Computed values

formula  space group  case  functional  remark  result
Ru4Al13  C2/m  -  RPBE//rev-vdW-DF2  -  formation energy -0.51 eV per atom
In-Ga-Zn oxide (amorphous, 1:1:2 metal atomic ratio)  -  O atom (bonded to 1 In and 2 Ga; 3.42 Å from the defect) at an O vacancy (charge +2; the missing O was bonded to 1 In, 1 Ga and 2 Zn; nearest metals Zn at 2.4 Å, In at 2.4 Å, Zn at 2.6 Å, Ga at 2.8 Å and Ga at 3.6 Å)  LAK on r2SCAN geometries  such values missed their lab check; a learned potential made the glass; includes a lasting rearrangement of the glass  quadrupole coupling C_Q of ¹⁷O 4.03 MHz